Calculated properties

crystal, case, functional, remark, Ga 2p core-level shift (CLS) from the mean Ga binding energy in the pristine film [eV]
InGaZnO4 in a low-density amorphous state at 5.24 g/cm³, "Ga atom (neighbours O at 1.82, 1.83 and 1.86 Å; H at 1.62 Å; nearest metal Ga at 3.06 Å; 1.62 Å from the defect) at an O vacancy holding two H (charge +2; as one H on metal and a hydroxyl; the missing O was bonded to 2 In and 1 Ga; nearest metals Ga at 1.8 Å, In at 2.3 Å, In at 2.4 Å, Ga at 3.2 Å and In at 3.4 Å)", HSE06 ΔSCF on r2SCAN geometries, "not checked against measurements; a learned potential made the glass; without the cell's charged background, about 0.2 eV higher per unit of positive charge", 0.46
amorphous Ga2O3, "Ga atom (neighbours O at 1.92, 1.97, 1.97, 1.99 and 2.05 Å; H at 1.72 Å; nearest metal Ga at 2.69 Å; 1.72 Å from the defect) at interstitial H (charge -1; as H on metal; nearest metals Ga at 1.7 Å, Ga at 1.8 Å, Ga at 2.6 Å, Ga at 3.2 Å and Ga at 3.4 Å)", LAK ΔSCF on r2SCAN geometries, "not checked against measurements; a learned potential made the glass; usually not the lowest form at this charge; without the cell's charged background, about 0.2 eV higher per unit of positive charge", -0.86